## Cs3Rb5Pb2Cl12 (space group R32)
PET-MAD-S 1.6+D3(BJ) (machine-learned potential) results
formation energy: -2.1 eV per atom

## K3TaNb2O9 (space group Amm2)
PBEsol results
mean electron effective mass: 0.45 electron masses